Simulation summary

* m-ZrO2(-111) hydroxylated with 4.5 bridging OH nm⁻², HfCl4 adsorbed on a full inhibitor layer of butanethiol (bound by BuSH + OH* → C4H9S* + H2O; 3.0 per nm²), lateral cell area: 1.33 nm²: ωB97M-V//r2SCAN+rVV10 (remark: not checked against measurements) energy of molecular adsorption, with negative values meaning bound -2.81 eV
* amorphous Al2O3 with 7.2 OH/nm², HfCl4 adsorbed on a full inhibitor layer of acetic acid (bound by AcOH + OH* → C2H3O2* + H2O; 5.4 per nm²), less one molecule per cell,, lateral cell area: 1.11 nm²: optB88-vdW//r2SCAN+rVV10 (remark: not checked against measurements; includes a rearrangement of the surface; one patch of a glass that a learned potential made; the reference layer relaxed to a lower form; the slab has a lower form) energy of molecular adsorption, with negative values meaning bound -1.69 eV
* clean W(110), (cyclopentadienyl)tris(dimethylamido)hafnium adsorbed on a full inhibitor layer of aniline (bound by aniline → C6H6N* + ½ H2; 2.0 per nm²), less one molecule per cell,, lateral cell area: 1.48 nm²: r2SCAN+rVV10 (remark: not checked against measurements) energy of molecular adsorption, with negative values meaning bound -2.24 eV
* amorphous SiO2 functionalized with 4.1 Si-CH3 groups per square nanometer, butanethiol adsorbed, lateral cell area: 1.45 nm²: HSE06-D3(BJ)//r2SCAN+rVV10 (remark: not checked against measurements; one patch of a glass that a learned potential made; the slab may have a lower form) energy of molecular adsorption, with negative values meaning bound -0.71 eV
* amorphous HfO2 with 6.7 OH/nm², MoO2Cl2 adsorbed on a full inhibitor layer of butylphosphonic acid (bound by BuPO3H2 + OH* → PC4H10O3* + H2O; 3.3 per nm²), less one molecule per cell,, lateral cell area: 1.19 nm²: rev-vdW-DF2//r2SCAN+rVV10 (remark: not checked against measurements; one patch of a glass that a learned potential made) energy of molecular adsorption, with negative values meaning bound -0.83 eV
* adsorbate-free Si(100) with p(2×2) dimer buckling, SiH3Cl adsorbed, lateral cell area: 1.18 nm²: r2SCAN+rVV10 energy of molecular adsorption, with negative values meaning bound -0.48 eV
* TiN(111), with a full layer of O in the places of the next N, and H on one O in three, (cyclopentadienyl)trimethoxohafnium adsorbed, 0.93 nm² cell: RPBE//r2SCAN+rVV10 (remark: not checked against measurements; crowded by its periodic images) energy of molecular adsorption, with negative values meaning bound 0.63 eV
* a-Si3N4 with 4.3 NH2/nm² and 4.3 NH/nm², MoCl5 adsorbed on a full inhibitor layer of acetylacetone (enol) (bound by Hacac + NH2* → C5H7O2* + NH3; 3.4 per nm²), lateral cell area: 1.16 nm²: HSE06-D3(BJ)//r2SCAN+rVV10 (remark: not checked against measurements; one patch of a glass that a learned potential made; the slab has a lower form) energy of molecular adsorption, with negative values meaning bound -1.46 eV
* clean Mo(110), tricarbonyl(cycloheptatriene)molybdenum adsorbed on a full inhibitor layer of butanethiol (bound by BuSH → C4H9S* + ½ H2; 5.9 per nm²), less one molecule per cell,, lateral cell area: 1.54 nm²: optB88-vdW//r2SCAN+rVV10 (remark: not checked against measurements) energy of molecular adsorption, with negative values meaning bound -0.91 eV
* clean Ru(0001), HfI4 adsorbed on a full inhibitor layer of butanethiol (bound by BuSH → C4H9S* + ½ H2; 5.7 per nm²), lateral cell area: 1.57 nm²: optB88-vdW//r2SCAN+rVV10 (remark: not checked against measurements) energy of molecular adsorption, with negative values meaning bound -0.61 eV
* clean Cu(111), pentakis(dimethylamido)tantalum adsorbed on a full inhibitor layer of acetylacetone (enol) (bound by Hacac → C5H7O2* + ½ H2; 2.7 per nm²), lateral cell area: 1.48 nm²: r2SCAN+rVV10 (remark: not checked against measurements) energy of molecular adsorption, with negative values meaning bound -0.68 eV
* NH2/NH3-terminated AlN(0001), with NH2 on 3/4 and NH3 on 1/4 of the topmost Al atoms, dimethylbis(methylcyclopentadienyl)hafnium adsorbed, lateral cell area: 1.00 nm²: HSE06-D3(BJ)//r2SCAN+rVV10 (remark: not checked against measurements; the polar slab has an unscreened field) energy of molecular adsorption, with negative values meaning bound -0.80 eV
* a-TiO2 surface (4.1 OH·nm⁻²) after conversion of Mo(CO)6 to Mo(CO)5* with CO evolution, H2 adsorbed, lateral cell area: 1.46 nm²: HSE06-D3(BJ)//r2SCAN+rVV10 (remark: not checked against measurements; one patch of a glass that a learned potential made) energy of molecular adsorption, with negative values meaning bound -0.09 eV
* amorphous Ta2O5 with 4.7 OH/nm², tetrakis(dimethylamido)hafnium adsorbed on a full inhibitor layer of acetic acid (bound by AcOH + OH* → C2H3O2* + H2O; 3.9 per nm²), lateral cell area: 1.27 nm²: optB88-vdW//r2SCAN+rVV10 (remark: not checked against measurements; one patch of a glass that a learned potential made; the slab has a lower form) energy of molecular adsorption, with negative values meaning bound -1.41 eV
* a-Si2N2O (NH2: 1.7 nm⁻², OH: 3.4 nm⁻², NH: 3.4 nm⁻²), Ge2H6 adsorbed, lateral cell area: 1.18 nm²: optB88-vdW//r2SCAN+rVV10 (remark: not checked against measurements; one patch of a glass that a learned potential made; the slab has a lower form) energy of molecular adsorption, with negative values meaning bound -0.57 eV
* clean Co(0001), tricarbonyl(trimethylenemethane)ruthenium adsorbed on a full inhibitor layer of aniline (bound by aniline → C6H6N* + ½ H2; 2.0 per nm²), lateral cell area: 1.47 nm²: optB88-vdW//r2SCAN+rVV10 (remark: not checked against measurements; it binds more strongly between the inhibitors; the inhibitors move aside, over an unknown barrier) energy of molecular adsorption, with negative values meaning bound -0.53 eV